NbHCl4···AlH2Cl product complex formed by gas-phase ligand exchange between NbCl5 and AlH3, singlet state by ωB97M-V//ωB97X-D3(BJ) (remark: not checked against measurements) -> ΔH_298 with respect to the isolated reactants -180.7 kJ/mol
intermediate of the gas-phase ligand exchange InCp + AlH3 → InH + AlH2Cp, 2S+1 = 1, both reactant-side and product-side bonds present by PBE0-D3(BJ)//ωB97X-D3(BJ) (remark: not checked against measurements) -> ΔH_298 with respect to the isolated reactants -63.3 kJ/mol